First-principles data

According to PBEsol, randomly placed Zr atoms on Ta sites in Ta [Im3̄m, no. 229] (c = 3.0/100 per lattice site) has a smallest nearest-neighbour separation between zirconium atoms of 2.91 angstrom, a shortest Zr–Ta distance of 2.86 angstrom and a smallest nearest-neighbour separation between tantalum atoms of 2.74 angstrom.